Within r²SCAN+rVV10//rev-vdW-DF2, the reaction SiHF3* → SiF3* + H* on Ru(0001) (remark: not checked against measurements) is found to have a reaction energy relative to isolated adsorbed species, without coadsorbate interactions of -1.71 eV.

Within HSE06-D3(BJ)//r²SCAN+rVV10, the reaction O-H* + Ru(EtCp)2 → O-Ru(EtCp)* + EtCpH (Ru(EtCp)2 = bis(ethylcyclopentadienyl)ruthenium) at a full inhibitor layer of (dimethylamino)trimethylsilane (bound by SiMe3(NMe2) + H* → SiC3H9* + C2H7N; 2.5 per nm²), less one molecule per cell, on SiO2(101) (α-cristobalite, 4.9 single SiOH/nm²) (A = 1.63 nm² per cell) (remark: not checked against measurements) is found to have an E(adsorbed products) − E(separated reactants) of 0.87 eV.

Within optB88-vdW//rev-vdW-DF2, the elementary step CH3OH* → CH3* + OH* on Ir(111) at an F precoverage of 13.6 nm⁻² (in-plane cell area 1.03 nm²) (remark: not checked against measurements) is found to have a reaction energy relative to isolated adsorbed species, without coadsorbate interactions of 0.63 eV.

Within optB88-vdW//rev-vdW-DF2, the loss of one H atom from adsorbed HCOOH to the Mo(321) surface, leaving HCOO* and H* (remark: not checked against measurements) is found to have a reaction energy relative to isolated adsorbed species, without coadsorbate interactions of -1.49 eV.

The reaction HfCp(NMe2)3 → Hf(C5H5)(NMe2)2* + NMe2* (HfCp(NMe2)3 = (cyclopentadienyl)tris(dimethylamido)hafnium) at a full inhibitor layer of isopropanol (bound by iPrOH → C3H7O* + ½ H2; 4.0 per nm²) on bare W(110) slab (A = 1.48 nm² per cell) was studied in optB88-vdW//r²SCAN+rVV10 (remark: not checked against measurements; a product has no bond to the surface, and might desorb), where its E(adsorbed products) − E(separated reactants) equals 1.03 eV.

The reaction [C4H4N]* + HfCp(NMe2)3 → NMe2* + [C4H4N]Hf(C5H5)(NMe2)2 (HfCp(NMe2)3 = (cyclopentadienyl)tris(dimethylamido)hafnium) at a full inhibitor layer of pyrrole (bound by pyrrole + OH* → C4H4N* + H2O; 3.3 per nm²), less one molecule per cell, on amorphous HfO2 with 6.7 OH per nm² (1.19 nm² cell) was studied in rev-vdW-DF2//r²SCAN+rVV10 (remark: not checked against measurements; one patch of a glass that a learned potential made), where its E(adsorbed products) − E(separated reactants) equals -1.07 eV and its reaction energy between isolated reactants and isolated products equals -0.08 eV.

1,3-CHD* → cyclo[CH2CHCHCHCHCH]* + H* on the Rh(111) surface (chd: 1,3-cyclohexadiene) was studied in rev-vdW-DF2 (remark: not checked against measurements), where its reaction energy relative to isolated adsorbed species, without coadsorbate interactions equals -0.62 eV.

Within optB88-vdW//rev-vdW-DF2, the surface reaction MoO(NH3)(ads) → Mo(NH3)(ads) + O(ads) on the Mo/N-terminated (001) plane of β-Mo2N (remark: this method puts whole depositions too far uphill) is found to have a reaction energy relative to isolated adsorbed species, without coadsorbate interactions of 0.86 eV.